Calculated properties

formula & space group & case & functional & remark & result \\
\hline
PtTaS$_4$ & P2/m & - & rev-vdW-DF2 & - & density of states within about 0.2 eV of the Fermi level 0.556 states/eV per atom \\
Sn$_4$Cu$_2$La$_3$ & C2/m & - & PBEsol & - & density of states within about 0.2 eV of the Fermi level 0.426 states/eV per atom \\
MnAg$_2$BaS$_4$ & I222 & +0.75% [001]/[100] shear strain & optB88-vdW & - & density of states within about 0.2 eV of the Fermi level 0.371 states/eV per atom; spin polarisation near the Fermi level 87.32 %; largest spin moment on one atom 2.942 μB \\
CoRhMnGe & F-43m & -2% strain applied along the [111] axis & r2SCAN & - & density of states within about 0.2 eV of the Fermi level 0.261 states/eV per atom; mean Fermi velocity 6.631 10⁵ m/s; spin polarisation near the Fermi level 74.34 %; largest spin moment on one atom 3.585 μB; orbital moment of the most magnetic element 0.016 μB; energy relative to the unstrained cell 4.860 meV/atom \\
Bi$_2$PbGa & Fm-3m & - & HSE06 & doubtful & density of states within about 0.2 eV of the Fermi level 0.559 states/eV per atom; mean Fermi velocity 10.82 10⁵ m/s \\
Al$_4$Fe$_3$ & I4/mmm & - & SOGGA & - & density of states within about 0.2 eV of the Fermi level 0.395 states/eV per atom; spin polarisation near the Fermi level 30.62 %; largest spin moment on one atom 1.796 μB \\
CuRhMg$_5$ & P4/mmm & at the lattice parameters of Mg$_5$RhAg & PBEsol & - & density of states within about 0.2 eV of the Fermi level 0.434 states/eV per atom; shear modulus (Hill average) 25.34 GPa; Young's modulus (Hill average) 65.25 GPa; elastic constant C11 91.88 GPa; elastic constant C12 22.36 GPa; elastic constant C13 42.09 GPa \\
HfTi5C4 & P3m1 & at 12 GPa & PBEsol & - & density of states within about 0.2 eV of the Fermi level 0.313 states/eV per atom \\
Au4Ge & I-42m & - & PBEsol & - & density of states within about 0.2 eV of the Fermi level 0.126 states/eV per atom \\
V3Co & P63/mmc & - & PBEsol & - & density of states within about 0.2 eV of the Fermi level 1.370 states/eV per atom \\
URuIn$_5$ & P4/mmm & - & PBEsol+SOC & not the ground state & density of states within about 0.2 eV of the Fermi level 1.025 states/eV per atom; largest spin moment on one atom 1.759 μB; largest orbital moment on one atom, in size 2.476 μB \\
RhPdIn2 & Fm-3m & - & HSE06 & - & density of states within about 0.2 eV of the Fermi level 0.399 states/eV per atom; mean Fermi velocity 8.744 10⁵ m/s; shear modulus (Hill average) 26.12 GPa; Young's modulus (Hill average) 74.05 GPa; energy relative to the P4/mmm (form 1) structure 11.39 meV/atom; Poisson's ratio (Hill average) 0.418 \\
Al$_4$Ni$_2$CoZr & P4/mmm & - & LAK & - & density of states within about 0.2 eV of the Fermi level 0.453 states/eV per atom \\
PbPd$_2$Sc$_2$ & P4/mbm & (110) plane strained biaxially by +1.5% & r2SCAN & - & density of states within about 0.2 eV of the Fermi level 0.518 states/eV per atom; mean in-plane stress, positive in tension 2.062 GPa \\
Sb$_4$As$_2$TeS$_3$ & Cm & - & rev-vdW-DF2 & - & density of states within about 0.2 eV of the Fermi level 0.028 states/eV per atom \\
HoFe3Au2 intermetallic & P6/mmm, no. 191 & on the lattice of HoFe3Cu2 & PBEsol+SOC & - & density of states within about 0.2 eV of the Fermi level 1.672 states/eV per atom; largest spin moment on one atom 3.433 μB; largest orbital moment on one atom, in size 4.155 μB \\
MnTiTe$_4$ & C2/m & at a pressure of 4 GPa & r2SCAN+rVV10 & - & density of states within about 0.2 eV of the Fermi level 0.379 states/eV per atom; spin polarisation near the Fermi level 54.31 %; largest spin moment on one atom 3.601 μB \\
MoTa$_6$ & I4/mmm & at a pressure of 6 GPa & LDA (VWN) & - & density of states within about 0.2 eV of the Fermi level 1.168 states/eV per atom \\
NbRuIr2 & P4/mmm & - & HSE12 & - & density of states within about 0.2 eV of the Fermi level 0.325 states/eV per atom; mean Fermi velocity 8.711 10⁵ m/s \\
Nb3Zr3VBi2 & P-62m & - & r2SCAN+SOC & - & density of states within about 0.2 eV of the Fermi level 0.998 states/eV per atom \\
PdGe & P6$_3$/mmc & - & mBEEF & - & density of states within about 0.2 eV of the Fermi level 0.421 states/eV per atom; mean Fermi velocity 8.033 10⁵ m/s; energy relative to the Pnma structure 102.1 meV/atom \\
InCu$_2$RhSc$_4$ & R-3m & - & PBEsol & - & density of states within about 0.2 eV of the Fermi level 0.664 states/eV per atom \\
Sc$_4$Si$_2$N & I4/mmm & at the lattice parameters of Sc$_4$Ge$_2$N & HSE06 & - & density of states within about 0.2 eV of the Fermi level 0.631 states/eV per atom \\
Zn4Ag3 & I4/mmm & - & PBEsol & - & density of states within about 0.2 eV of the Fermi level 0.224 states/eV per atom \\
Ni$_3$Pt$_5$Co$_2$ & C2/m & (001) plane strained biaxially by +1.6% & PBEsol & - & density of states within about 0.2 eV of the Fermi level 1.275 states/eV per atom; spin polarisation near the Fermi level -57.16 %; largest spin moment on one atom 1.930 μB; energy relative to the unstrained cell 7.791 meV/atom; mean in-plane stress, positive in tension 5.995 GPa \\
BiSc$_2$Y$_2$Se$_3$ & Cmmm & - & PBEsol & - & density of states within about 0.2 eV of the Fermi level 0.476 states/eV per atom; shear modulus (Hill average) 39.24 GPa; Young's modulus (Hill average) 101.1 GPa; Poisson's ratio (Hill average) 0.288; longitudinal speed of sound in a polycrystal 4.538 km/s; transverse speed of sound in a polycrystal 2.477 km/s \\
Hf2C3 & Cmcm & - & MS-PBEl & - & density of states within about 0.2 eV of the Fermi level 0.141 states/eV per atom \\
TiTaSTe3 & P3m1 & - & LDA & - & density of states within about 0.2 eV of the Fermi level 0.643 states/eV per atom \\
SnGaMn$_4$ & Cmmm & - & PBEsol & - & density of states within about 0.2 eV of the Fermi level 0.992 states/eV per atom \\
Bi-I & - & (10-10) plane strained biaxially by -1% & HSE06 & - & density of states within about 0.2 eV of the Fermi level 0.045 states/eV per atom \\
Rh$_3$Ti$_5$ & P4/mmm & - & MS-B86bl & - & density of states within about 0.2 eV of the Fermi level 0.700 states/eV per atom \\
PdAs2O6 & P-31m & -0.5% biaxial strain in the (10-10) plane & r2SCAN & - & density of states within about 0.2 eV of the Fermi level 0.439 states/eV per atom; energy relative to the unstrained cell 0.524 meV/atom; mean in-plane stress, positive in tension -1.251 GPa \\